Simulation summary

Compound  Symmetry  Case  Method  Remark  Result
tetragonal TaV2Ge2  P4/mbm  uniaxial ε_[100] = +2%, ε_⊥ = 0  LDA  -  near-Fermi-level density of states (DOS, window half-width ≈ 0.2 eV) 0.828 states/eV per atom; strain energy E_s 2.602 meV/atom; axial stress under uniaxial loading (tensile positive) 4.212 GPa
monoclinic NiSbSe4  C2/m  external pressure of 2 GPa  LDA  -  near-Fermi-level density of states (DOS, window half-width ≈ 0.2 eV) 0.608 states/eV per atom
tetragonal Ti3Ru4  I4/mmm  constrained to the Ti3Cu4 lattice  AM05  -  near-Fermi-level density of states (DOS, window half-width ≈ 0.2 eV) 0.925 states/eV per atom
orthorhombic Ni2Co3Ru5  Amm2  Amm2 site ordering, fraction of unlike pairs = 50%  PBEsol  -  near-Fermi-level density of states (DOS, window half-width ≈ 0.2 eV) 1.379 states/eV per atom; spin polarization near the Fermi level -5.87 %; largest atomic spin magnetic moment 0.837 μB; energy difference ΔE with respect to the Amm2 arrangement having 60% dissimilar-atom pairs 10.24 meV/atom
RuPt4NiGe4  Amm2  -  HSE12s  -  near-Fermi-level density of states (DOS, window half-width ≈ 0.2 eV) 0.308 states/eV per atom
cubic V3Ge  Pm-3n  constrained to the V3Sn lattice  LDA  -  near-Fermi-level density of states (DOS, window half-width ≈ 0.2 eV) 1.698 states/eV per atom
Heusler FeCo2Ge  Fm-3m  -1% biaxial strain in the (001) plane  PBEsol+SOC  doubtful: the average over energy may be far from the value at the Fermi level itself, and can even change the other way  near-Fermi-level density of states (DOS, window half-width ≈ 0.2 eV) 1.092 states/eV per atom
orthorhombic YZn4Ga2  Cmmm  external pressure of 5 GPa  PBEsol+SOC  -  near-Fermi-level density of states (DOS, window half-width ≈ 0.2 eV) 0.278 states/eV per atom
orthorhombic Ti4Ni2Si3Ge  Amm2  constrained to the Ti4Pd2Si3Ge lattice  WC  -  near-Fermi-level density of states (DOS, window half-width ≈ 0.2 eV) 0.582 states/eV per atom
tetragonal Mn2NiGa3  P4/mmm  -  WC  -  near-Fermi-level density of states (DOS, window half-width ≈ 0.2 eV) 0.473 states/eV per atom; spin polarization near the Fermi level -20.88 %; largest atomic spin magnetic moment 2.326 μB
rhombohedral Fe3Pb2  R-3m  constrained to the Fe3Sn2 lattice  r²SCAN  -  near-Fermi-level density of states (DOS, window half-width ≈ 0.2 eV) 0.422 states/eV per atom; spin polarization near the Fermi level -1.64 %; largest atomic spin magnetic moment 2.495 μB
hexagonal Nb2PbC  P63/mmc  -  r²SCAN  -  near-Fermi-level density of states (DOS, window half-width ≈ 0.2 eV) 0.429 states/eV per atom